formula; symmetry; theory; calculated minimum direct energy gap [eV]; calculated band gap with SOC [eV]
hexagonal SnP2O7; P63/m; DFT-HSE06; 6.38; 6.38